DFT results

| formula | symmetry | system | theory | result |
|---|---|---|---|---|
| V₂ZrS₄Se₂ | P-3m1 | -2.25% biaxial strain in the (0001) plane, other dimensions held | PBEsol+DMFT | largest local d moment surviving at long times in the paramagnet 0.756 μB; largest instantaneous d-electron local moment 1.931 μB; mass enhancement factor 1.712 |
| PdS₂Cl₆ | P-1 | at 3 GPa | PBEsol+DMFT | largest local d moment surviving at long times in the paramagnet 0.000 μB; largest instantaneous d-electron local moment 0.814 μB |